Calculated properties

* SrRh2SiAs (I4mm), (100) surface, 6.2 Å film: r2SCAN+D3(BJ) vacuum work function 3.82 eV
* Zr2O (Pnnm, orthorhombic), (001)-oriented surface, 9.6 Å thin film: DFT-HSE06 vacuum work function 3.11 eV